{"compound": "SrTi₃O₇", "space_group": "No. 11", "method": "DFT-r2SCAN", "depth of the hole polaron level [eV]": 1.77, "hole self-trapping energy [eV]": 0.61}
{"compound": "KCuAu₄", "space_group": "No. 65", "system": "(221) face", "method": "DFT-r2SCAN", "workfunction [eV]": 3.89}
{"compound": "MgGe₄Te₂", "space_group": "No. 166", "method": "r2SCAN+rVV10", "calculated density [g cm⁻³]": 5.17, "signed distance to the hull of all other phases (positive above) [meV atom⁻¹]": 71, "energy of cohesion [eV atom⁻¹]": 3.54, "total DOS at the Fermi energy [per eV per atom]": 0.08}
{"compound": "YAu₃Zn₂", "space_group": "No. 59", "method": "DFT-r2SCAN", "formation energy [eV atom⁻¹]": -0.58}
{"compound": "ordered Mg₀.₈Zn₀.₂S", "space_group": "No. 87", "method": "r2SCAN+rVV10", "mean atomic volume [Å³ per atom]": 17.2}
{"compound": "Sr₅Pb₃F", "space_group": "No. 140", "method": "DFT-r2SCAN", "net spin moment [μ_B/atom]": 0.10}
{"compound": "Gd₂O₃", "space_group": "No. 11", "method": "a learned potential, on slabs that it relaxed and DFT didn't", "mean surface energy γ of the equilibrium morphology (slabs relaxed by ML force field, not by DFT) [J m⁻²]": 1.09, "Wulff area fraction of the main facet family from slabs relaxed with a machine-learning potential but not with DFT [%]": 43, "flatness of the Wulff polyhedron based on surface slabs relaxed only with a machine-learned force field": 1.78, "Wulff shape elongation (MLIP-relaxed slabs, no DFT relaxation)": 1.01, "equilibrium morphology sphericity (slabs optimised by ML potential, not by DFT)": 0.87}
{"compound": "Ca₆Sc₄Mg₁₉", "space_group": "No. 216", "system": "interstitial H atom (Hᵢ)", "method": "DFT-r2SCAN", "single-atom hydrogen binding energy in the host [eV]": 0.98, "volume change on inserting one H atom [Å^3]": 0.8, "total magnetic moment of the cell with one extra H atom relative to the pristine cell [μ_B]": 1.89}
{"compound": "Yb2Ta7C8", "space_group": "P-3m1", "method": "DFT-r2SCAN", "net spin moment [μ_B/atom]": 0.00}
{"compound": "Ti₄Al₂ON", "space_group": "No. 164", "system": "(011̄1) face", "method": "DFT-r2SCAN", "surface formation energy [J m⁻²]": 1.92}
{"compound": "Ru₂O₅", "space_group": "No. 136", "method": "DFT-r2SCAN", "mean atomic volume [Å³ per atom]": 12.6}
{"compound": "V₂O₅", "space_group": "No. 12", "method": "r2SCAN+U+rVV10", "bulk modulus K [GPa]": 101, "expt.": "V2O5 (Pmmn): bulk modulus 50 GPa"}
{"compound": "Hf₆TiN₈", "space_group": "No. 225", "system": "(100) face", "method": "RPBE", "RPBE adsorption energy of H [eV]": -0.06}
{"compound": "ReSbO₅", "space_group": "No. 19", "method": "DFT-r2SCAN", "net spin moment [μ_B/atom]": 0.00}
{"compound": "Cd4Te3Se", "space_group": "P-43m", "method": "r2SCAN+rVV10", "calculated density [g cm⁻³]": 5.74, "signed distance to the hull of all other phases (positive above) [meV atom⁻¹]": 11, "energy of cohesion [eV atom⁻¹]": 2.50}
{"compound": "HfNi₁₂Zn₃", "space_group": "No. 229", "method": "DFT-r2SCAN", "G-modulus [GPa]": 84, "Young's modulus E [GPa]": 221}
{"compound": "ScHfAl", "space_group": "No. 65", "method": "DFT-r2SCAN", "remark": "the magnetic order is undecided", "highest magnetic moment on any atom [μ_B]": 0.16, "saturation magnetization [T]": 0.00, "modulus of the electron spin polarization P(EF) [%]": 0.00, "energy by which FM order is favored over the best competing order [meV per magnetic atom]": 0.0}
{"compound": "Hf₉AlSi₄", "space_group": "No. 69", "method": "DFT-r2SCAN", "signed distance to the hull of all other phases (positive above) [meV atom⁻¹]": 35, "total DOS at the Fermi energy [per eV per atom]": 0.37}
{"compound": "Lu2NiGe6", "space_group": "C2/m", "system": "interstitial H", "method": "BEEF-vdW", "total magnetic moment of the cell with one extra H atom relative to the pristine cell [μ_B]": 0.00}
{"compound": "MgAl₆GeP₈", "space_group": "No. 6", "method": "DFT-HSE06", "computed bandgap energy [eV]": 2.15}
{"compound": "YOs₂B₂", "space_group": "No. 70", "system": "(111) face", "method": "RPBE", "RPBE molecular adsorption energy of N₂ [eV]": -1.08}
{"compound": "NiMo₂O₇", "space_group": "No. 2", "system": "(001) face", "method": "r2SCAN+U+rVV10", "semilocal ionization energy [eV]": 8.51, "semilocal EA [eV]": 5.84}
{"compound": "ordered Sn₀.₅Ge₀.₅I₂", "space_group": "No. 10", "method": "DFT-r2SCAN", "formation energy [eV atom⁻¹]": -0.41}
{"compound": "Ra2Pa2O7", "space_group": "Cmcm", "method": "DFT-r2SCAN", "mean atomic volume [Å³ per atom]": 19.0}